* amorphous InGaZnO4 (cooled at 270 K/ps), In atom (bonded to 5 O; 3.69 Å from the defect) at interstitial H (charge +1; as a hydroxyl; nearest metals Zn at 2.3 Å, In at 2.5 Å, Zn at 2.8 Å, In at 2.9 Å and Zn at 3.1 Å): LAK on r2SCAN geometries (remark: such values missed their lab check, which had only other elements; a learned potential made the glass) ¹¹⁵In nuclear quadrupole coupling constant (C_Q) 189 MHz
* β-Si3N4(0001) with 6.0 × 10¹⁴ cm⁻² OH and 6.0 × 10¹⁴ cm⁻² NH, reaction OH* + EtOH → OEt* + H2O (EtOH = ethanol), 1.50 nm² supercell, gas pressure 10 Pa: transition-state theory on rev-vdW-DF2//r2SCAN+rVV10 (remark: this method missed its lab check on sticking probabilities; the slab has a lower form) log₁₀ of the net reaction rate per surface site (s⁻¹) at 150 °C, side reactions ignored -16.5, log₁₀ of the net reaction rate per surface site (s⁻¹) at 250 °C, side reactions ignored -13.5, log₁₀ of the net reaction rate per surface site (s⁻¹) at 350 °C, side reactions ignored -11.4, log₁₀ of the net reaction rate per surface site (s⁻¹) at 450 °C, side reactions ignored -9.8